First-principles data

Within DLPNO-CCSD(T)/CBS//B3LYP-D4 plus ωB97M-V/SMD solvation, the aqueous oxidation of the Si-H bond of SiH2(SiH3)-H (a cluster model of silicon) by H2O2 with NH3 (3 further explicit waters, etchant at 1 mol/L, its parts already together, an alternative to the lowest path found, one-step oxidation) (remark: this method missed its lab check) is found to have a Gibbs energy of activation at 25 °C taken as the largest increase from the reactants or any preceding minimum of 102.6 kJ/mol. the aqueous Ge–Si oxidation reaction between H2O2 and the GeH2(SiH3)–SiH3 molecular cluster model of SiGe (single-step oxidation, etchant concentration 1 mol L⁻¹, no added explicit H2O) was studied in r²SCAN-D4/SMD//B3LYP-D4 (remark: this method missed its lab check; another saddle is lower in this method; ωB97M-V's barriers for Ge and SiGe are far above those from measured etch rates), where its Gibbs energy of activation at 25 °C taken as the largest increase from the reactants or any preceding minimum equals 156.2 kJ/mol and its log10(k_Eyring/s⁻¹) per bond at 25 °C with 1 mol/L etchant equals -14.6. aqueous hydrolysis of the silicon–nitrogen bond by H2O in silicon nitride modeled as the SiF3-N(SiH3)2 cluster (no added explicit water, 1 mol L⁻¹ etchant, associative reaction path) was studied in PBE0-D3(BJ)/SMD//B3LYP-D4 (remark: this method missed its lab check; ωB97M-V's Si-N barriers are far below those from measured etch rates), where its Gibbs energy of activation at 25 °C taken as the largest increase from the reactants or any preceding minimum equals 109.0 kJ/mol and its log10 of the Eyring rate constant per bond (s⁻¹) in pure water at 25 °C equals -6.3. Within r²SCAN-D4/SMD//B3LYP-D4, the aqueous reaction in which H2O2 combined with NH3 oxidizes the silicon–silicon bond of SiHF2-SiH3 (a molecular model of silicon) (stepwise oxidation mechanism, with 3 additional explicit waters, etchant as a preformed complex at 1 M) (remark: this method missed its lab check) is found to have a Gibbs energy of activation at 25 °C taken as the largest increase from the reactants or any preceding minimum of 24.0 kJ/mol and a log10 of the per-bond transition state theory rate in s⁻¹ at 25 °C with 1 M preformed etchant complex of 8.6. Within ωB97M-V/SMD//B3LYP-D4, the rupture of the Si–N bond of SiF3-N(SiH3)2 (a model cluster for silicon nitride) by a water molecule with the aid of the F⁻ anion in aqueous solution (3 additional explicit H₂O, etchant at 1 mol L⁻¹, alternative pathway (associative) rather than the lowest found) (remark: this method missed its lab check; ωB97M-V's Si-N barriers are far below those from measured etch rates) is found to have a Gibbs energy of activation at 25 °C taken as the largest increase from the reactants or any preceding minimum of 36.4 kJ/mol. the aqueous hydrolysis of the Si-O bond of the silicon cluster model Si(SiH3)3-OH (+3 explicit H2O, pure H2O, associative, not the lowest path found) was studied in DLPNO-CCSD(T)/CBS//B3LYP-D4 plus ωB97M-V/SMD solvation (remark: this method missed its lab check), where its Gibbs energy of activation at 25 °C taken as the largest increase from the reactants or any preceding minimum equals 118.8 kJ/mol. Within DLPNO-CCSD(T)/CBS//B3LYP-D4 plus ωB97M-V/SMD solvation, the aqueous oxidation of the Si-P bond of Si(OH)3-PH2 (a cluster model of phosphorus-doped silicon) by H2O2 (3 extra explicit H2O, [etchant] = 1 M, multistep oxidation pathway) (remark: this method missed its lab check; a lower path may exist) is found to have a Gibbs energy of activation at 25 °C taken as the largest increase from the reactants or any preceding minimum of 108.5 kJ/mol and a log10(k_Eyring/s⁻¹) per bond at 25 °C with 1 mol/L etchant of -6.2. HF-induced splitting of Ge(SiH3)(OH)F-SiH3 (SiGe model cluster) at its Ge–Si bond under aqueous conditions (3 additional explicit H₂O, etchant at 1 mol L⁻¹, alternative pathway (associative) rather than the lowest found) was studied in ωB97M-V/SMD//B3LYP-D4 (remark: this method missed its lab check; ωB97M-V's barriers for Ge and SiGe are far above those from measured etch rates), where its Gibbs energy of activation at 25 °C taken as the largest increase from the reactants or any preceding minimum equals 159.0 kJ/mol. the aqueous reaction in which H2O2 combined with HF oxidizes the silicon–silicon bond of SiH2(OH)-SiH3 (a molecular model of silicon) (3 extra explicit water molecules, etchant 1 M with components pre-complexed, non-lowest alternative, multi-step oxidation) was studied in ωB97M-V/SMD//B3LYP-D4 (remark: this method missed its lab check), where its Gibbs energy of activation at 25 °C taken as the largest increase from the reactants or any preceding minimum equals 108.5 kJ/mol. the breaking of the silicon-silicon bond in SiF3-SiH(SiH3)2 (a molecular model of silicon) by HF under aqueous conditions (3 additional explicit H₂O, etchant at 1 mol L⁻¹, alternative pathway (associative) rather than the lowest found) was studied in ωB97M-V/SMD//B3LYP-D4 (remark: this method missed its lab check), where its Gibbs energy of activation at 25 °C taken as the largest increase from the reactants or any preceding minimum equals 87.2 kJ/mol. Within LC-ωPBE-D3(BJ)/SMD//B3LYP-D4, Si–O bond cleavage in SiF3-OHf(OH)3 (hafnium silicate cluster model) by HF in aqueous solution (3 additional explicit H₂O, etchant at 1 mol L⁻¹, associative reaction path) (remark: this method missed its lab check; the metal has fewer neighbors than in many solids, so may react far more easily than its film; the metal may hold too few waters; forms with a further bridge, which can be much lower, were left out) is found to have a Gibbs energy of activation at 25 °C taken as the largest increase from the reactants or any preceding minimum of 39.6 kJ/mol and a log10(k_Eyring/s⁻¹) per bond at 25 °C with 1 mol/L etchant of 5.9. Within LC-ωPBE-D3(BJ)/SMD//B3LYP-D4, the aqueous cleavage of the Si-N bond of Si(NH2)(OH)2-NHSiH3 (a cluster model of silicon nitride) by water (helped by H3PO4) (3 further explicit waters, etchant at 1 mol/L, associative path) (remark: this method missed its lab check; another of the molecules may react from a side branch more easily; ωB97M-V's Si-N barriers are far below those from measured etch rates) is found to have a Gibbs energy of activation at 25 °C taken as the largest increase from the reactants or any preceding minimum of 35.1 kJ/mol and a log10(k_Eyring/s⁻¹) per bond at 25 °C with 1 mol/L etchant of 6.7. Within ωB97M-V/C-PCM//B3LYP-D4, aqueous acid attack by H3O⁺ on cluster-modeled SiO2 (SiF3-OSi(OH)3) with hydrolytic Si-O bond rupture (6 additional explicit H₂O, etchant at 1 mol L⁻¹, associative reaction path) (remark: this method missed its lab check; probably too high, as the hydronium must stay beside the bond) is found to have a Gibbs energy of activation at 25 °C taken as the largest increase from the reactants or any preceding minimum of 59.6 kJ/mol and a log10(k_Eyring/s⁻¹) per bond at 25 °C with 1 mol/L etchant of 2.4. water attack on cluster-modeled V2O5 (VO(OH)2-OVO(OH)2) with V-O bond rupture in aqueous solution (+3 explicit H2O, pure H2O, hydrolysis) was studied in LC-ωPBE-D3(BJ)/SMD//B3LYP-D4 (remark: this method missed its lab check; the metal has fewer neighbors than in many solids, so may react far more easily than its film; the metal may hold too few waters; ωB97M-V's barriers on metals are below measured ones; forms with a further bridge, which can be much lower, were left out), where its Gibbs energy of activation at 25 °C taken as the largest increase from the reactants or any preceding minimum equals 46.1 kJ/mol and its log10 of the Eyring rate constant per bond (s⁻¹) in pure water at 25 °C equals 4.7. rupture of the Hf-O bond in Hf(OH)3-OY(OH)2(H2O), a doped or mixed HfO2 cluster model, by HCl (aq) (3 additional explicit water molecules, 1 M preassociated etchant, incoming ligand binds to the metal first) was studied in r²SCAN-D4/SMD//B3LYP-D4 (remark: this method missed its lab check; the metal has fewer neighbors than in many solids, so may react far more easily than its film; the metal may hold too few waters; ωB97M-V's barriers on metals are below measured ones; forms with a further bridge, which can be much lower, were left out), where its Gibbs energy of activation at 25 °C taken as the largest increase from the reactants or any preceding minimum equals 57.8 kJ/mol and its log10 of the per-bond transition state theory rate in s⁻¹ at 25 °C with 1 M preformed etchant complex equals 2.7. Within LC-ωPBE-D3(BJ)/SMD//B3LYP-D4, the aqueous cleavage of the Al-O bond of AlCl2(H2O)-OAl(OH)2(H2O) (a cluster model of Al2O3) by H3PO4 (3 further explicit waters, etchant at 1 mol/L, a path on which the metal first binds the new group) (remark: this method missed its lab check; the metal has fewer neighbors than in many solids, so may react far more easily than its film; the metal may hold too few waters; ωB97M-V's barriers on metals are below measured ones; forms with a further bridge, which can be much lower, were left out) is found to have a Gibbs energy of activation at 25 °C taken as the largest increase from the reactants or any preceding minimum of 32.7 kJ/mol and a log10(k_Eyring/s⁻¹) per bond at 25 °C with 1 mol/L etchant of 7.1. Within r²SCAN-D4/SMD//B3LYP-D4, the aqueous Ge–Si oxidation reaction between H2SO5 and the Ge(SiH3)2(OH)–SiH3 molecular cluster model of SiGe (3 extra waters included explicitly, relative to the preassociated etchant at 1 M, single-step oxidation path) (remark: this method missed its lab check; ωB97M-V's barriers for Ge and SiGe are far above those from measured etch rates) is found to have a Gibbs energy of activation at 25 °C taken as the largest increase from the reactants or any preceding minimum of 48.3 kJ/mol and a log10 of the per-bond transition state theory rate in s⁻¹ at 25 °C with 1 M preformed etchant complex of 4.3. H3O⁺-assisted Si–O bond cleavage by H3PO4 in the low-k organosilicate cluster model Si(OSiH3)2(CH3)-OSiH3 in aqueous solution (adduct-free direct pathway, 1 M etchant as a preformed complex, 3 added explicit waters) was studied in r²SCAN-D4/SMD//B3LYP-D4 (remark: this method missed its lab check), where its Gibbs energy of activation at 25 °C taken as the largest increase from the reactants or any preceding minimum equals 81.1 kJ/mol and its log10 of the per-bond transition state theory rate in s⁻¹ at 25 °C with 1 M preformed etchant complex equals -1.4. Within PBE0-D3(BJ)/SMD//B3LYP-D4, the oxidation of the Ge–Si bond in SiGe (modeled by the cluster Ge(OH)3-SiH3) by H2O2 combined with HF in aqueous solution (stepwise oxidation mechanism, with 3 additional explicit waters, etchant as a preformed complex at 1 M) (remark: this method missed its lab check; ωB97M-V's barriers for Ge and SiGe are far above those from measured etch rates) is found to have a Gibbs energy of activation at 25 °C taken as the largest increase from the reactants or any preceding minimum of 68.4 kJ/mol and a log10 of the per-bond transition state theory rate in s⁻¹ at 25 °C with 1 M preformed etchant complex of 0.8. Within PBE0-D3(BJ)/SMD//B3LYP-D4, Si-Si scission of SiH2(NH2)-SiH3 by HF, aqueous phase, Si-rich SiN_x cluster model (3 additional explicit H₂O, etchant at 1 mol L⁻¹, associative reaction path) (remark: this method missed its lab check; probably overstates the barrier, as another protonated group would leave first) is found to have a Gibbs energy of activation at 25 °C taken as the largest increase from the reactants or any preceding minimum of 85.3 kJ/mol and a log10(k_Eyring/s⁻¹) per bond at 25 °C with 1 mol/L etchant of -2.1. Within r²SCAN-D4/SMD//B3LYP-D4, the aqueous cleavage of the Si-O bond of Si(OH)3-OAs(OH)2 (a cluster model of arsenic-doped oxide) by two HF (3 additional explicit water molecules, 1 M preassociated etchant, associative pathway) (remark: this method missed its lab check) is found to have a Gibbs energy of activation at 25 °C taken as the largest increase from the reactants or any preceding minimum of 48.7 kJ/mol and a log10 of the per-bond transition state theory rate in s⁻¹ at 25 °C with 1 M preformed etchant complex of 4.3. the breaking of the Si-O bond in a cluster model of SiGe, Si(GeH3)3-OH, on reaction with F⁻ in the aqueous phase (3 additional explicit H₂O, etchant at 1 mol L⁻¹, associative reaction path) was studied in PBE0-D3(BJ)/SMD//B3LYP-D4 (remark: this method missed its lab check), where its Gibbs energy of activation at 25 °C taken as the largest increase from the reactants or any preceding minimum equals 88.2 kJ/mol and its log10(k_Eyring/s⁻¹) per bond at 25 °C with 1 mol/L etchant equals -2.7. Within LC-ωPBE-D3(BJ)/SMD//B3LYP-D4, the aqueous cleavage of the B-O bond of [BF3-OSiH3]⁻ (a cluster model of borosilicate glass) by water (helped by H3PO4) (3 further explicit waters, etchant at 1 mol/L, an alternative to the lowest path found, dissociative path) (remark: this method missed its lab check; rough, as a constrained structure stands in for a saddle) is found to have a Gibbs energy of activation at 25 °C taken as the largest increase from the reactants or any preceding minimum of 141.8 kJ/mol. Within PBE0-D3(BJ)/SMD//B3LYP-D4, the aqueous cleavage of the Al-N bond of Al(OH)2(H2O)-NH2 (a cluster model of AlN) by HBr (3 further explicit waters, etchant at 1 mol/L, its parts already together, a path on which the metal first binds the new group) (remark: this method missed its lab check; the metal has fewer neighbors than in many solids, so may react far more easily than its film; the metal may hold too few waters; ωB97M-V's barriers on metals are below measured ones) is found to have a Gibbs energy of activation at 25 °C taken as the largest increase from the reactants or any preceding minimum of 56.6 kJ/mol and a log10 of the per-bond transition state theory rate in s⁻¹ at 25 °C with 1 M preformed etchant complex of 2.9. Within r²SCAN-D4/SMD//B3LYP-D4, rupture of the B-N bond of the B(NH2)2-NHB(NH2)2 cluster model of BN by water, aqueous (in neat water with 3 additional explicit waters, associative route) (remark: this method missed its lab check) is found to have a Gibbs energy of activation at 25 °C taken as the largest increase from the reactants or any preceding minimum of 82.5 kJ/mol and a log10 of the Eyring rate constant per bond (s⁻¹) in pure water at 25 °C of -1.7. Within LC-ωPBE-D3(BJ)/SMD//B3LYP-D4, hydrolytic Si–N scission mediated by aqueous NH3 in a Si(NHSiH3)F2-NHSiH3 cluster representing silicon nitride (3 additional explicit H₂O, etchant at 1 mol L⁻¹, alternative pathway (associative) rather than the lowest found) (remark: this method missed its lab check; ωB97M-V's Si-N barriers are far below those from measured etch rates) is found to have a Gibbs energy of activation at 25 °C taken as the largest increase from the reactants or any preceding minimum of 41.8 kJ/mol. Si(OSiH3)(SiH3)2-H + HF2⁻ + NH4⁺ (aq), Si-H bond cleavage (Si native oxide cluster model) (3 additional explicit water molecules, 1 M preassociated etchant, associative pathway) was studied in r²SCAN-D4/SMD//B3LYP-D4 (remark: this method missed its lab check), where its Gibbs energy of activation at 25 °C taken as the largest increase from the reactants or any preceding minimum equals 52.5 kJ/mol and its log10 of the per-bond transition state theory rate in s⁻¹ at 25 °C with 1 M preformed etchant complex equals 3.6. the aqueous cleavage of the Si-C bond of SiF3-CH2SiH3 (a cluster model of SiC or SiCO) by water (helped by ethylenediamine) (3 additional explicit H₂O, etchant at 1 mol L⁻¹, associative reaction path) was studied in PBE0-D3(BJ)/SMD//B3LYP-D4 (remark: this method missed its lab check), where its Gibbs energy of activation at 25 °C taken as the largest increase from the reactants or any preceding minimum equals 133.4 kJ/mol and its log10(k_Eyring/s⁻¹) per bond at 25 °C with 1 mol/L etchant equals -10.6. Within LC-ωPBE-D3(BJ)/SMD//B3LYP-D4, aqueous HF2⁻-induced Si–Si bond cleavage in Si(OH)3–SiH2CH3, a cluster model for Si:C (3 additional explicit H₂O, etchant at 1 mol L⁻¹, associative reaction path) (remark: this method missed its lab check) is found to have a Gibbs energy of activation at 25 °C taken as the largest increase from the reactants or any preceding minimum of 109.6 kJ/mol and a log10(k_Eyring/s⁻¹) per bond at 25 °C with 1 mol/L etchant of -6.4. Si-C scission of SiF3-CH2OH by undissociated HF in water, modelling a low-k film before or after plasma exposure (3 additional explicit H₂O, etchant at 1 mol L⁻¹, alternative pathway (associative) rather than the lowest found) was studied in LC-ωPBE-D3(BJ)/SMD//B3LYP-D4 (remark: this method missed its lab check), where its Gibbs energy of activation at 25 °C taken as the largest increase from the reactants or any preceding minimum equals 127.1 kJ/mol. Within LC-ωPBE-D3(BJ)/SMD//B3LYP-D4, aqueous acid attack by H3O⁺ on cluster-modeled AlP (AlCl2(H2O)-PH2) with hydrolytic Al-P bond rupture (reactants plus 3 explicit H2O, etchant conc. 1 M, hydrolysis route) (remark: this method missed its lab check; the metal has fewer neighbors than in many solids, so may react far more easily than its film; the metal may hold too few waters; ωB97M-V's barriers on metals are below measured ones) is found to have a Gibbs energy of activation at 25 °C taken as the largest increase from the reactants or any preceding minimum of 34.7 kJ/mol and a log10(k_Eyring/s⁻¹) per bond at 25 °C with 1 mol/L etchant of 6.7. the water-phase oxidation of Si-Si in the silicon model cluster SiH(OH)2-SiH3 by peroxyacetic acid with HF (3 extra explicit water molecules, etchant 1 M with components pre-complexed, non-lowest alternative, multi-step oxidation) was studied in ωB97M-V/C-PCM//B3LYP-D4 (remark: this method missed its lab check), where its Gibbs energy of activation at 25 °C taken as the largest increase from the reactants or any preceding minimum equals 76.8 kJ/mol.